Calculated properties

- monoclinic ordered FeAl1.5Ga0.5 in C2: HSE06 hole conductivity effective mass (directional harmonic mean) 0.249 m_e, mixing enthalpy with respect to Fddd FeAl2 and Fddd FeGa2 -9.407 meV per atom
- monoclinic ordered Sn0.5Ge2.5N4 in Pm: PBEsol (remark: doubtful) hole conductivity effective mass (directional harmonic mean) 4.354 m_e
- tetragonal ScZr2NbO8 in I-4: PBEsol hole conductivity effective mass (directional harmonic mean) 1.745 m_e, c11 379.9 GPa, c12 136.4 GPa, c13 80.75 GPa, c33 304.0 GPa
- rhombohedral Pb2SnBr6 in R-3m: mTASK hole conductivity effective mass (directional harmonic mean) 2.481 m_e
- rhombohedral HgZn4S4Te in R3m: r²SCAN+rVV10 hole conductivity effective mass (directional harmonic mean) 0.288 m_e
- monoclinic KYSeS in C2/m: TM hole conductivity effective mass (directional harmonic mean) 0.516 m_e, mixing enthalpy with respect to P-3m1 KYS2 and P-3m1 KYSe2 5.783 meV per atom
- monoclinic LaScTa2O8 in C2: PBEsol (remark: doubtful) hole conductivity effective mass (directional harmonic mean) 2.301 m_e
- rhombohedral ordered Mg0.8Cd0.2Se in R3m: PBEsol hole conductivity effective mass (directional harmonic mean) 0.444 m_e, VRH shear modulus G 15.05 GPa, Hill-averaged Young's modulus 40.94 GPa, c11 74.11 GPa, c12 38.80 GPa
- tetragonal ordered AlAs0.8Sb0.2 in I-4: PBEsol hole conductivity effective mass (directional harmonic mean) 0.222 m_e, VRH shear modulus G 36.79 GPa, Hill-averaged Young's modulus 93.49 GPa, c11 109.3 GPa, c12 42.98 GPa
- B7P2As3Sb2 in R3m: r2SCAN hole conductivity effective mass (directional harmonic mean) 0.280 m_e
- rhombohedral Li2CuRh3S6 in R-3: r2SCAN hole conductivity effective mass (directional harmonic mean) 1.154 m_e, max. Γ phonon freq. (computed cell) 366.9 cm⁻¹
- cubic LiTaRuPb in F-43m: SCAN hole conductivity effective mass (directional harmonic mean) 0.575 m_e